{"compound": "m-hafnium oxide", "system": "bromine substitutional on oxygen, charge +3, on the O site with 3 Hf at 2.04 to 2.14 Å, atom: Br with 2 O at 2.00 to 2.06 Å and 8 Hf at 2.55 to 3.51 Å, part of the defect", "method": "r2SCAN ΔSCF", "remark": "such values missed their lab check, which had only other elements", "Br 3d BE shift referenced to the bromine-on-oxygen defect with charge +1 [eV]": 2.12, "initial-state contribution to the Br 3d core-level shift relative to substitutional Br on the O site in charge state +1 [eV]": 2.54, "final-state relaxation contribution to the Br 3d BE shift (reference: Br on the O sublattice at charge +1) [eV]": -0.42}